Simulation summary

HSE06-D3(BJ)//r2SCAN+rVV10 gives the reaction SiH3Cl(g) → SiH3* + Cl* (dissociative adsorption) at neighbouring atoms of two dimers in one row (bare Si and bare Si) on hydrogen-passivated (2×1) reconstruction of the silicon (001) surface, outside the reaction site (2.36 nm² cell) (remark: not checked against measurements) an adsorption energy before reaction, E(adsorbed) − E(separated) of -0.46 eV and a reaction energy relative to the separated reactants of -2.72 eV.

HSE06-D3(BJ)//r2SCAN+rVV10 with a CCSD(T) cluster correction predicts that the etch step (*O)2Si(CH3)2 + HF(g) → (*O)2SiF(CH3) + CH4(g) (HF replacing CH3) on a-SiO2 with a surface Si-CH3 concentration of 4.1 × 10¹⁴ cm⁻² (at the Si that starts bonded to O at 1.64, O at 1.65, C at 1.84 and C at 1.85 Å, whose 1.84 Å bond breaks, 1.45 nm² cell) (remark: not checked against measurements; one patch of a glass that a learned potential made; one site of one small amorphous model) has an E_ads = E(surface + reactant) − E(surface) − E(reactant) of -0.34 eV.